Calculated properties

Crystal	System	Method	Remark	Maximum harmonic wavenumber ν̃_max of the defect atoms, host held fixed [cm⁻¹]	net charge on that O (Bader partitioning) [e]
low-density a-InGaZnO₄ (5.24 g/cm³) with interstitial O	charge -2, as an oxide ion, with O bonded to Ga at 1.80 Å, Ga at 2.00 Å, Zn at 2.03 Å	DFT (r2SCAN)	a learned potential made the glass	675	-1.33